At the r2SCAN+rVV10 level, In in place of Li at the 180° domain wall on (11-20) in R3c LiNbO3 (the Y wall, charge +2, defect at (0.25, 0.25, 0.25) of the non-polar parent's rhombohedral cell, one defect per 82 Å² of wall) shows a minimum In bond length at the lowest-energy domain-wall site of 2.07 Å, a net Bader charge of In at its preferred position at the wall of 1.98 e, a shortest In bond length in the preferred domain of 2.08 Å and a Bader charge of In in its preferred domain of 1.98 e.